orthorhombic Ru2Sc7Te2(031) surface (Imm2, no. 44) by DFT-r2SCAN => surface energy per unit area 0.95 J m-2